- the reaction CH2OH* → CHOH* + H* on Al-terminated Al3Ti(110): harmonic transition-state theory on rev-vdW-DF2 (remark: this method missed its lab check on barriers) log10 k_fwd (s⁻¹) at 200 °C 3.7, log10 k_fwd (s⁻¹) at 300 °C 5.3, log10 k_fwd (s⁻¹) at 400 °C 6.4, log10 kb (s⁻¹ per site, unit coverages) at 300 °C 10.3